First-principles data

At the HSE06 + transition-state theory with r²SCAN prefactors level, V_O defect in amorphous InGaZnO4 generated with a cooling rate of 3 K/ps (mean of the samples) (remark: a learned potential made the glass; not checked against measurements) shows a log10 of the defect's diffusivity in cm²/s (charge +2, at 100 °C) of -22.4, a log10 of the defect's diffusivity in cm²/s (charge +2, at 200 °C) of -17.8, a log10 of the defect's diffusivity in cm²/s (charge +2, at 300 °C) of -14.9 and a log10 of the defect's diffusivity in cm²/s (charge +2, at 400 °C) of -12.8.
According to RPBE//rev-vdW-DF2, H2 adsorbed on Ru(0001) precovered with 2.9 tmm per nm² (1.02 nm² cell, tmm: trimethylenemethane) (remark: a rough estimate, and no saddle) has an energy to press the molecule through the layer, relative to the gas of 0.38 eV.
According to r²SCAN+rVV10//rev-vdW-DF2, CH3C(CH2)NC/NiSi(111) with mixed Ni/Si termination (remark: the same calculation in rev-vdW-DF2 missed its lab check; the surface itself rearranges) has a formation energy (against CH4(g), NH3(g) and H2(g)) of 4.27 eV.
At the r²SCAN+rVV10 level, the reaction Hf(MeCp)2Me(OMe) → Hf(MeCp)2(OMe)* + Me* (Hf(MeCp)2Me(OMe) = methoxo(methyl)bis(methylcyclopentadienyl)hafnium) at a full inhibitor layer of acetic acid (bound by AcOH → C2H3O2* + ½ H2; 6.7 per nm²) on bare Cu(111) (1.48 nm² cell) (remark: not checked against measurements; a higher saddle may lie on the way; a lower path may exist; an unconfirmed saddle; its electronic state is in doubt; the inhibitors move aside, over an unknown barrier) shows a transition-state energy (relative to the separated reactants) of 2.24 eV, an activation barrier (from the adsorbed state) of 2.84 eV and a shift of the transition-state energy by the inhibitor (inhibited less uninhibited surface, each at its best site) of 2.87 eV.
According to transition-state theory on optB88-vdW//r²SCAN+rVV10, tricarbonyl(trimethylenemethane)ruthenium adsorbed on a full inhibitor layer of butanal (bound by butanal → C4H7O* + ½ H2; 5.9 per nm²) on clean (110) facet of Mo (1.54 nm² periodic slab model) (remark: not checked against measurements; with estimated vibrations) has a log10 of the rate constant of molecular desorption in s⁻¹ (150 °C) of 11.9 and a log10 of the rate constant of molecular desorption in s⁻¹ (250 °C) of 13.0.
At the r²SCAN+rVV10 level, BuOH adsorbed on amorphous Si3N4 with 4.3 NH2 and 4.3 NH per nm² (coverage 0.86 × 10¹⁴ cm⁻², molecular state) (remark: not checked against measurements; one small patch, and a learned potential made the glass; the surface is metastable, as it has a lower form) shows an adsorption energy (negative if bound) of -1.01 eV.
At the PBE0-D3(BJ) level, the gas-phase reaction InH3 + H2O → InH2(OH) + H2 (remark: not checked against measurements) shows a reaction enthalpy at 298 K of -20.8 kJ/mol and a reaction entropy at 298 K and 1 bar of -11 J/(mol K).
According to PBEsol ΔSCF on r²SCAN+rVV10 geometries, an S atom (in Cl2HMoOS; bonded to H and Mo; accepting an H bond from O) of the adsorbed product of the step O-MoOCl3* + H2S → O-MoOCl2(SH)* + HCl (earlier: MoOCl4 binds at O-H and loses Cl as HCl) on OH-terminated α-cristobalite SiO2(101) bearing 4.9 single Si–OH groups per square nanometer (areal coverage of 0.61 per square nanometer) (remark: its lab check passed, but had no case like this; the product may have lower forms) has a core-level S 2p3/2 binding energy (from the vacuum level of the adsorbate-free surface, calibrated to one measured line) of 168.37 eV.
At the rev-vdW-DF2//r²SCAN+rVV10 level, B2H6 adsorbed on hydroxylated monoclinic HfO2(-111), with 2.3 terminal OH, 2.3 bridging OH and 2.3 H2O per nm² (coverage 0.76 per nm², intact) (remark: not checked against measurements) shows an adsorption energy (negative if bound) of -0.39 eV.
At the CCSD(T)//ωB97X-D3(BJ) level, dissociative electron attachment to gas-phase CHFBr yielding Br⁻ and CHF (remark: not checked against measurements) shows a thermochemical threshold energy at 0 K of -0.59 eV.
At the DFT (r2SCAN) level, Hg on Pd's site in amorphous Pd78Cu6Si16 (mean over sites) (remark: not checked against measurements; a learned potential made the glass; sites were chosen for an easy hop of the host's atom) shows a binding energy to a neighbouring Pd vacancy (positive if they attract) of 0.20 eV.
According to ωB97M(2)//PBE0-D3(BJ), the gas-phase reaction GaH2Et → GaH + C2H6 (remark: not checked against measurements) has a reaction enthalpy at 298 K of 43.4 kJ/mol.
At the B2GP-PLYP-D3(BJ)//ωB97X-D3(BJ) level, e + SrCl → Sr+ + Cl- + e (ion-pair production, gas phase) (remark: not checked against measurements) shows a thermochemical threshold energy at 0 K of 6.41 eV.
According to hybrid DFT (HSE06), an oxygen atom occupying a phosphorus lattice site complexed with phosphorus on the indium site (OP–PIn) in ZB indium phosphide (lowest formation energy configuration for each q) has a lowest principal value of the elastic dipole (positive if it expands the crystal) (charge +3, Fermi level at the valence band top) of -0.5 eV, a middle principal value of the elastic dipole (positive if it expands the crystal) (charge +3, Fermi level at the valence band top) of -0.5 eV and a highest principal value of the elastic dipole (positive if it expands the crystal) (charge +3, Fermi level at the valence band top) of 6.4 eV.
According to r²SCAN molecular dynamics, the recoil ejection of SiCl from the surface of initially bare Si(100), with buckled dimers (p(2×2)), then modified (added Cl: 6.8 per nm²) (kick along the outward normal to the group SiCl as a whole, which has 3 Si-Si bonds to the surface and whose Si lies 1.94 Å below the highest atom, 1.18 nm² cell at 0 K, one trajectory after a recoil of 9.526 eV) has a kinetic energy of the SiCl along the normal (at 9.72 fs) of 8.56 eV, a kinetic energy of the SiCl along the normal (at 20.2 fs) of 6.45 eV, a kinetic energy of the SiCl along the normal (at 33.85 fs) of 3.97 eV, a kinetic energy of the SiCl along the normal (at 50.62 fs) of 2.57 eV, a kinetic energy of the SiCl along the normal (at 69.29 fs) of 1.84 eV and a kinetic energy of the SiCl along the normal (at 91.63 fs) of 1.25 eV.
According to DFT (r2SCAN), Pca2₁ Hf0.5Zr0.5O2 with 6.25% Ta on cation sites and 3.12% N on anion sites (fully relaxed, one Hf15Zr15Ta2O62N2 SQS, uniform switching through the tetragonal P4_2/nmc structure) (remark: not checked against measurements) has a switching barrier of 58.6 meV per formula unit, an energy of the reversed state relative to the start, with the dopants left in place of -1.2 meV per formula unit and a spontaneous polarization (half the charge switched along c) of 51.6 μC/cm².
At the rev-vdW-DF2//r²SCAN+rVV10 level, the reaction O-H* + AlEt3 → O-AlEt2* + C2H6 (first ligand exchange) on hydroxylated (0001) surface of α-Al2O3 with a bridging OH density of 15.3 nm⁻² (1.37 nm² simulation cell) (remark: r2SCAN+rVV10 missed its lab check on barriers; a higher saddle may lie on the way) shows an activation barrier (from the adsorbed state) of 0.63 eV, a transition-state energy (relative to the separated reactants) of -0.90 eV and a reverse barrier (from the adsorbed products) of 1.54 eV.